We ran r²SCAN on SrVSbO6 (space group P-31c) and found that its m_h (∥ ab) is 8.4 m_e and its hole effective mass along the c axis is 7.5 m_e. When Rb2Mg2BiAs (space group P4mm) is calculated with r2SCAN+rVV10, the m_h (∥ ab) is 0.39 m_e and the hole effective mass along the c axis is 6.5 m_e. When LaAg2BiO2Se2 (space group P4mm) is calculated with r²SCAN, the m_h (∥ ab) is 0.62 m_e and the hole effective mass along the c axis is 21 m_e. When CeYTe3 (space group Cmcm) is calculated with r2SCAN+rVV10, the hole effective mass along the c axis is 0.29 m_e, the hole mass along the b-axis is 0.82 m_e and the m*_h,a is 0.94 m_e.